First-principles data

compound; symmetry; case; method; remark; calculated band gap [eV]; lab value
CrRh4; I4/m; (110) slab, 8.4 Å slab; BLYP; -; 0.00; -
LaCuO3; Pbcm; -; sX-LDA; -; 2.49; -
Ag9Cu; P4/mmm; (101) surface, 8.5 Å film; HSE; -; 0.00; -
hexagonal Laves phase ZrV2; -; (10-10) slab, 13.4 Å slab; BEEF-vdW; -; 0.00; bulk ZrV2 (Fd-3m): band gap = 0 eV (a metal, no gap)
Al2TeSe4; I4/m; -; HSE; -; 2.30; -
LuMn2Ge2; I4/mmm; (100) slab, 5.8 Å slab; HSE; -; 0.00; -
Hf2Sn3S9Se; Cm; -; HSEsol; -; 1.52; -
Zr2Pt2Ga; C2/c; -; HSEsol; -; 0.00; -
InGeI3; Cmcm; (110) slab, 16.5 Å slab; vdW-DF3-opt1; doubtful: the cells may differ in a second way, such as a distortion that only some of them made, so their differences needn't come from the stated change; 1.81; -
Ti3Ni5; P4/mmm; (110) slab, 8.7 Å slab; GGA-PBEsol; -; 0.00; -
KC2N2Br; C2/m; -; HSE; -; 6.75; -
Ag3O4; P21/c; (010) surface, 13.8 Å film; vdW-DF-C09; -; 0.00; -